First-principles data

compound	space group	case	theory	remark	substitutional energy [eV]
EuCu₃Mn₄O₁₂	Im3̄	vanadium dopant on a Mn site, site fraction 1/8	DFT (PBEsol)	not the ground state	-2.27